First-principles data

With r2SCAN on r2SCAN+rVV10 geometries, we obtain for a surface Si atom (bonded to 4 Ni and Si, and to Cl and Hf of the adsorbate; 0.1 Å below the adsorbate-free surface's top heavy atom) beside intact adsorbed HfCl4 on clean NiSi(010) surface (indexed in Pnma with b as the shortest axis) (adsorbed at a surface density of 0.89 × 10¹⁴ per cm²) (remark: the thin slab distorts; the surface is metastable, as it has a lower form) a net Bader charge of the silicon atom in the ground state of 0.66 e and a Bader charge of Si with the core hole (hole charge included) of -0.07 e.

Calculations on the Mo adatom on Mo/Si-terminated A15 Mo3Si(211) (unreconstructed surface, lowest-energy termination) with r2SCAN + transition-state theory with r2SCAN vibrations (remark: this method missed its lab check on pure metals' adatoms; this ideal face wouldn't be stable in equilibrium) yield a log10 of the [01-1]-direction defect diffusion coefficient in cm²/s at 300 °C of -17.2, a log10(δD_s / cm³ s⁻¹) at 100 °C along [01-1], stoichiometric crystal of -45.3, a log10(δD_s / cm³ s⁻¹) at 300 °C along [01-1], stoichiometric crystal of -32.9 and a log10(δD_s / cm³ s⁻¹) at 400 °C along [01-1], stoichiometric crystal of -29.5.

With r2SCAN+rVV10, we obtain for the etch step (*O)2Si(OH)2 + H2O(g) + H2O(g) → (*O)Si(OH)3 + *OH + H2O(g) (H2O breaking the Si-O back bond, with a second H2O as the proton's relay) on α-quartz SiO2(0001) with 9.7 geminal silanols per nm² (1.44 nm² cell) (remark: not checked against measurements) a ΔE_ads of the co-adsorbed reactant pair (negative if favorable) of -1.16 eV, an overall reaction energy (isolated reactants to isolated products) of 0.81 eV, a rxn energy (sep. reactants → sep. products, best site found) of 0.04 eV and an energy of the adsorbed products relative to the separated reactants of 0.14 eV.

Calculations on the electron-induced loss of a singly charged bromine cation from gas-phase SnH2Br leaving neutral SnH2 and 2 free electrons with B2GP-PLYP-D3(BJ)//ωB97X-D3(BJ) (remark: not checked against measurements) yield a thermodynamic threshold (T = 0 K) of 13.98 eV.

Calculations on solid-state Zr(NO3)4 (molecular crystal, SG P21/c, 4 f.u./primitive cell, hypothetical packing modeled on the Ti analog) with rev-vdW-DF2 yield an average zirconium–oxygen bond length of 2.217 Å, an intermolecular d_min(O···N) of 2.86 Å, a shortest intermolecular d(O···O) of 2.91 Å, a shortest intermolecular d(N···N) of 3.70 Å and an intermolecular d_min(Zr···O) of 4.06 Å.

With DFT-PBEsol, we obtain for the A step (close-packed, with a square microfacet) on the (111) surface of NiSi2 (fluorite structure, unreconstructed, terrace ending in a whole Si-Ni-Si layer, one layer high, from the vicinal (223) surface with terraces 15.4 Å wide, third lowest-energy edge termination in PBEsol at midway chemical potentials, whose least coordinated atom is Ni with 4 neighbours, with 1 fewer Si atom per period than the crystal and its terraces would have, mean over the Ni atoms with 7 neighbours within 2.80 Å) an outward displacement from the bulk position normal to the vicinal surface of -0.05 Å, a mean bond-length relaxation (d − d_bulk)/d_bulk of -1.1 % and a centre of the occupied d band (ε_d − E_F) of -3.34 eV.

With RPBE + Boltzmann transport, we obtain for CuAu3 in Pm-3m (remark: the same calculation in r2SCAN missed its lab check) a phonon-limited electron mean free path at 295 K, calculated as ρλ divided by the phonon-limited resistivity of 19.7 nm and a current-weighted average mean free path of electrons at 295 K of 21.4 nm.

Calculations on the gas-phase reaction SiMe3(iBu) → SiHMe3 + Me2C=CH2 with CCSD(T)//PBE0-D3(BJ) (remark: not checked against measurements) yield an enthalpy of reaction at 298 K of 104.1 kJ/mol.

Calculations on an O atom (bonded to 3 In; 3.09 Å from the defect) at an O vacancy holding two H (charge +2; as one H on metal and a hydroxyl; the missing O was bonded to 2 In and 2 Zn; nearest metals In at 2.2 Å, In at 2.6 Å, Zn at 2.7 Å, Zn at 3.0 Å and In at 3.8 Å) in amorphous indium gallium zinc oxide with an atomic ratio of In:Ga:Zn = 2:1:2 with LAK on r2SCAN geometries (remark: such values missed their lab check; a learned potential made the glass; the structure isn't a minimum in HSE06; the sign means little, as η is near 1) yield a ¹⁷O quadrupole coupling constant (C_Q) of -3.71 MHz.

Calculations on a pair of neutral Ne and Hf atoms in vacuum (head-on impact, CM-frame energies, lowest electronic state obtained) with scalar-relativistic ωB97M-V (remark: not checked against measurements; lacks spin-orbit coupling, which matters here) yield a minimum interatomic separation R_min in a collision at 1 eV of 2.090 Å, a minimum interatomic separation R_min in a collision at 3 eV of 1.769 Å, a minimum interatomic separation R_min in a collision at 10 eV of 1.469 Å, a minimum interatomic separation R_min in a collision at 30 eV of 1.216 Å, a minimum interatomic separation R_min in a collision at 100 eV of 0.938 Å and a minimum interatomic separation R_min in a collision at 300 eV of 0.714 Å.

With r2SCAN + Boltzmann transport with a constant mean free path, we obtain for zirconium antimonide (Zr5Sb4) in P63/mcm, No. 193 (crystal structure from r2SCAN) (remark: not checked against measurements) a transverse orbital magnetoresistance ratio averaged over three axes for field times mean free path of 100 T nm of 4.1 %, a transverse orbital magnetoresistance ratio averaged over three axes for field times mean free path of 1000 T nm of 66 %, a three-axis-averaged longitudinal orbital magnetoresistance at Bλ = 100 T·nm of 2.1 % and a three-axis-averaged longitudinal orbital magnetoresistance at Bλ = 1000 T·nm of 25 %.

Calculations on tetrakis(tert-butoxo)hafnium adsorbed on clean Cu(111) (A = 1.48 nm², P = 10 Pa) with transition-state theory on r2SCAN+rVV10 yield a log10 of the equilibrium fractional coverage by the intact molecule at 250 °C, ignoring reactions of -2.4.

Calculations on MoCl(ads) → Mo(ads) + Cl(ads) on B-covered Mo(110) (23.2 B atoms/nm²) (cell cross-section 1.12 nm^2) with harmonic transition-state theory on RPBE//rev-vdW-DF2 yield a log10(k_f/s⁻¹) at 200 °C of -10.3, a log10(k_f/s⁻¹) at 300 °C of -6.4, a log10(k_f/s⁻¹) at 400 °C of -3.7 and a log10 of the reverse rate constant in s⁻¹ at 300 °C, per site at unit coverages of 8.2.

Calculations on AlBr2* dissociation to AlBr* + Br* at the (110) surface of tungsten with harmonic transition-state theory on optB88-vdW//rev-vdW-DF2 (remark: the same calculation in rev-vdW-DF2 missed its lab check on barriers; a bond is so stretched that an adsorbate may be little more than its pieces; the barrier may be far too high, as the path may not begin at the reactant's lowest pose; the path may not begin at the reactant's pose; the saddle is mainly another motion than the bond's breaking) yield a log10(k_f/s⁻¹) at 200 °C of 8.4, a log10(k_f/s⁻¹) at 300 °C of 9.1 and a log10(k_f/s⁻¹) at 400 °C of 9.5.

Calculations on a pair of neutral Ar and Hg atoms in vacuum (lowest state found, E(AB) − E(A) − E(B)) with scalar-relativistic CCSD(T) (remark: not checked against measurements) yield an interaction energy ΔE_int at 2.8 Å of 0.367 eV, an interaction energy ΔE_int at 3 Å of 0.178 eV, an interaction energy ΔE_int at 3.25 Å of 0.059 eV and an interaction energy ΔE_int at 3.5 Å of 0.008 eV.

With rev-vdW-DF2, we obtain for the reaction WOF* → WO* + F* on Si-terminated tetragonal WSi2(112) (remark: this method puts whole depositions too far uphill) a ΔE_r (each adsorbed species calculated separately) of -0.36 eV.

With a mean-field microkinetic model on r2SCAN+rVV10//rev-vdW-DF2 (worse than guessing on published processes), we obtain for a thermal ALD recipe for Rh on Rh(111) that doses dicarbonyl(cyclopentadienyl)rhodium(I), O2 and CH3OH in that order (doses: 10 Pa for 2 s then 100 Pa for 10 s then 100 Pa for 10 s, with 5 s purges) (remark: this model missed its lab check; depends on steps whose barriers are unknown; the model has no sink for the precursor's carbon, so any that stays limits growth; the slab's lower magnetic state isn't used) an ALD window start temperature (temperature scan 50 to 400 °C) of 225 °C.

Calculations on cleavage of the HfCl(OH)–Cl bond in gas-phase HfCl2(OH) with r2SCAN-D4//ωB97X-D3(BJ) (remark: not checked against measurements; the spin-orbit correction may lower a closed shell slightly too much) yield a bond strength (BDE, 0 K) of 5.43 eV.

Calculations on a Pd_Si center in 3C-SiC in F-43m, No. 216 (in the q = +2 charge state) with DFT-HSE06 (remark: from a small supercell, whose images affect the defect strongly) yield a Pd–C distance to the 4 nearest C neighbors of 2.00 Å and a stretching force constant between palladium and each of its 4 nearest carbon atoms of 7.6 eV/Å².

Calculations on the pre-reaction complex of the gas-phase ligand exchange MoOF4 + Al(CH3)2Cl → MoOClF3 + Al(CH3)2F (S = 0) with ωB97X-V yield an interatomic distance R(Mo-F) for the bond cleaved during the reaction of 2.01 Å, a Mo-F Mayer bond order (bond broken by the reaction) of 0.44, an interatomic distance R(Al-Cl) for the bond cleaved during the reaction of 2.12 Å, an Al-Cl Mayer bond order (bond broken by the reaction) of 1.15, a Mo-Cl bond distance (bond that forms during the reaction) of 4.39 Å and a Mayer bond index of the Mo-Cl bond that the reaction creates of 0.00.

Calculations on Sb on Li's site in ferroelectric LiTaO3 in R3c (in the growth that favours it most, with chemical potentials relative to the elements of 0 eV for Sb and -2.64 eV for Li) with r2SCAN with HSE06 band edges (remark: an unsure finite-size correction; not checked against measurements) yield a formation energy (charge +4, Fermi level at VBM) of -11.31 eV and a midgap formation energy of -0.44 eV.

With r2SCAN+rVV10, we obtain for polar orthorhombic (Pca21) HfO2 with Sn on 6.25% of the cation sites (stress-free, one quasi-random Hf30Sn2O64 cell, single domain, axis 1 the long one and 3 along the polarization as counted from fluorite) (remark: not checked against measurements) a C11 of 382 GPa, a C22 of 413 GPa, a C33 of 401 GPa, a C23 of 130 GPa, a C13 of 105 GPa and a C12 of 147 GPa.

With DFT-r2SCAN, we obtain for F on P's site in zinc-blende GaP in F-43m (charge +2, F relaxed off the site) a d(F–Ga) for the 2 closest Ga neighboring F or its starting site of 2.07 Å, a longitudinal force constant between F and each of the 2 nearest Ga atoms neighboring it or its starting site of 1.4 eV/Å², a d(F–Ga) for the 3rd–4th closest Ga atoms among the neighbours of F and of its original site of 3.26 Å and a F–Ga stretching force constant for the 3rd to 4th nearest Ga among the neighbors of F and of its initial site of -0.5 eV/Å².

With ωB97M-V/SMD//B3LYP-D4, we obtain for the second intermediate in the aqueous cleavage of the B-O bond of B(OH)F-OSi(OH)3 (a cluster model of borosilicate glass) by HF with H3O⁺ (3 further explicit waters, etchant at 1 mol/L, its parts already together, associative path; at this point: adduct) a B–O(leaving group) Wiberg bond index of 0.59, a central B atomic charge (IAO) of 1.04 e and an intrinsic atomic orbital (IAO) charge of the departing oxygen of -0.76 e.